Calculated properties

DFT (r2SCAN) gives AgHfVO5 (C2/c) a shortest V–O bond length of 1.71 angstrom, a shortest Hf–O bond length of 2.02 angstrom and a shortest Ag–O bond length of 2.22 angstrom.

r2SCAN shifted to the HSE06 gap gives calcium beryllium phosphide (CaBe2P2) (P-3m1, No. 164) a n⊥c (λ = 589 nm) of 3.14 and a refractive index along the c axis at 589 nm of 3.35.

r2SCAN+U+rVV10 gives V3Si2O5(OH)4 (P31m, No. 157) a DOS effective mass md* of the conduction band of 0.54 m_0, a 300 K effective density of conduction-band states NC of 1e+19 cm⁻³, an energy separation to the next conduction band of the same spin of 1.51 eV, a hole mass of 4.4 m_0, a DOS effective mass m*_DOS (holes) of 14 m_0 and a VB effective density of states at 300 K of 1.4e+21 cm⁻³.

r2SCAN + spin-orbit coupling predicts that C18H13N3 (P-1, No. 2) has a spin splitting ΔEVB of 0.00 meV, a linear-in-k valence-band spin-splitting parameter of 0.00 eV Å, a spin splitting ΔCB of 0.00 meV and a conduction-band spin-splitting coefficient α of 0.00 eV Å.